DFT results

Bi3PTe2Br2 (R3m) was studied in HSE06 with spin-orbit coupling, where its excess of the least direct gap over the band gap with spin-orbit coupling in HSE06 equals 0.01 eV, its valley splitting of the valence edge in HSE06 equals 0.000 meV and its share of Rashba's pattern in the conduction edge's spins in HSE06 equals 100 %.
Within HSE06 with spin-orbit coupling, Al9 P9 Pb1 S36 Te2 (P1, #1) is found to have an excess of the least direct gap over the band gap with spin-orbit coupling in HSE06 of 0.20 eV.
Within HSE06 with spin-orbit coupling, bismuth scandate (R3c, #161) is found to have an excess of the least direct gap over the band gap with spin-orbit coupling in HSE06 of 0.06 eV, a valley splitting of the valence edge in HSE06 of 19 meV and a share of Rashba's pattern in the conduction edge's spins in HSE06 of 77 %.
Within HSE06 with spin-orbit coupling, N2 O1 Sr1 W1 (Cc, #9) is found to have an excess of the least direct gap over the band gap with spin-orbit coupling in HSE06 of 0.08 eV.
Within HSE06 with spin-orbit coupling, B3 Bi1 N3 Sb1 (P3, #143) is found to have an excess of the least direct gap over the band gap with spin-orbit coupling in HSE06 of 0.00 eV, a valley splitting of the valence edge in HSE06 of 0.000 meV and a share of Rashba's pattern in the conduction edge's spins in HSE06 of 100 %.
Within HSE06 with spin-orbit coupling, SnC2NH8I3 (Pm) is found to have an excess of the least direct gap over the band gap with spin-orbit coupling in HSE06 of 0.00 eV.
Ag2 Al4 Bi1 Hg2 Sb1 Te6 (Pmm2, #25) was studied in HSE06 with spin-orbit coupling, where its excess of the least direct gap over the band gap with spin-orbit coupling in HSE06 equals 0.00 eV.
TlBi(CO3)2 (P21) was studied in HSE06 with spin-orbit coupling, where its excess of the least direct gap over the band gap with spin-orbit coupling in HSE06 equals 0.06 eV.